Crystal	Symmetry	Case	Functional	N(E) within ~0.4 eV of E_F [states/eV per atom]
AgCd intermetallic	Pm-3m	v_Ag⁰ defect, periodic cell with 32 atoms	PBEsol	0.282